aluminum nitride, Hf-Si pair (Hf<sub>Al</sub>–Si<sub>Al</sub>), charge +1, spin 1/2, about C1 symmetry, nucleus: N with 1 Si at 1.73 Å, 2 Al at 1.92 to 1.94 Å and 1 Hf at 2.13 Å, 2.13 Å from the atom with the most spin by HSE06 (remark: sensitive to the k-mesh) => net p spin on the atom (in its PAW sphere) 0.007 electrons
monoclinic hafnium oxide (P2<sub>1</sub>/c), Mg-N pair (Mg<sub>Hf</sub>–N<sub>O</sub>), charge 0, spin 1/2, on the O site with 3 Hf at a mean 2.08 Å, about C1 symmetry, nucleus: N with 1 O at 1.37 Å, 2 Hf at 2.21 to 2.24 Å and 1 Mg at 2.37 Å, part of the defect and with the most spin by HSE06 => net p spin on the atom (in its PAW sphere) 0.475 electrons
alpha-Al2O3 (R-3c), Mg on Al's site next to Mg on Al's site, charge +1, spin 3/2, about C1 symmetry, nucleus: O with 2 Al at 1.83 to 1.97 Å and 2 Mg at 1.99 to 2.28 Å, with the most spin, mean of 2 alike by HSE06 (remark: the ground state is unsure) => net p spin on the atom (in its PAW sphere) 0.581 electrons
m-zirconia, Al-Sc pair (Al<sub>Zr</sub>–Sc<sub>Zr</sub>), charge -1, spin 1/2, about C1 symmetry, nucleus: O with 3 Zr at 2.05 to 2.19 Å, 2.77 Å from the atom with the most spin by HSE06 (remark: this charge is never the stable one) => net p spin on the atom (in its PAW sphere) 0.030 electrons